First-principles data

When the reaction in which the F⁻ anion, accompanied by the NH$_{4}$⁺ cation, splits the Si–O bond of Si(OSiH$_{3}$)$_{2}$(CH$_{3}$)–OSiH$_{3}$ (a cluster model of a low-dielectric-constant organosilicate) in water (3 further explicit waters, etchant at 1 mol/L, its parts already together, associative path) is calculated with ωB97M-V/SMD//B3LYP-D4 (remark: this method missed its lab check; the change with temperature is unreliable), the Gibbs energy of activation at 80 °C taken as the largest increase from the reactants or any preceding minimum is 87.5 kJ/mol and the per-bond log10 TST rate (rate in s⁻¹) for 1 M preassociated etchant at T = 80 °C is -0.1.

We ran ωB97M-V/SMD//B3LYP-D4 on the aqueous reaction of H$_{3}$PO$_{4}$ with Si(NH$_{2}$)$_{3}$–NHSi(NH$_{2}$)$_{3}$ (a molecular model of silicon nitride) to cleave the Si–N linkage (3 further explicit waters, etchant at 1 mol/L, associative path) (remark: this method missed its lab check; the change with temperature is unreliable; probably overstates the barrier, as another protonated group would leave first; ωB97M-V's Si-N barriers are far below those from measured etch rates) and found that its Gibbs energy of activation at 80 °C taken as the largest increase from the reactants or any preceding minimum is 37.0 kJ/mol, its log10 of the Eyring rate constant per bond (s⁻¹) at 80 °C and 1 M etchant is 7.4, its Gibbs energy of activation at 160 °C taken as the largest increase from the reactants or any preceding minimum is 37.5 kJ/mol and its log10 of the Eyring rate constant per bond (s⁻¹) at 160 °C and 1 M etchant is 8.4.

We ran ωB97M-V/SMD//B3LYP-D4 on the aqueous cleavage of the Si-Si bond of Si(SiH3)(OH)2-SiH3 (a cluster model of silicon) by water (helped by H3PO4) (3 further explicit waters, etchant at 1 mol/L, direct path with no adduct) (remark: this method missed its lab check; the change with temperature is unreliable) and found that its Gibbs energy of activation at 80 °C taken as the largest increase from the reactants or any preceding minimum is 104.5 kJ/mol, its log10 of the Eyring rate constant per bond (s⁻¹) at 80 °C and 1 M etchant is -2.6, its Gibbs energy of activation at 160 °C taken as the largest increase from the reactants or any preceding minimum is 120.8 kJ/mol and its log10 of the Eyring rate constant per bond (s⁻¹) at 160 °C and 1 M etchant is -1.6.

When aqueous Ge-O scission with HCl as the etching species (GeF$_{3}$-OGe(OH)$_{3}$ cluster for GeO$_{2}$) (3 further explicit waters, etchant at 1 mol/L, its parts already together, associative path) is calculated with ωB97M-V/SMD//B3LYP-D4 (remark: this method missed its lab check; the change with temperature is unreliable), the Gibbs energy of activation at 80 °C taken as the largest increase from the reactants or any preceding minimum is 25.8 kJ/mol and the per-bond log10 TST rate (rate in s⁻¹) for 1 M preassociated etchant at T = 80 °C is 9.1.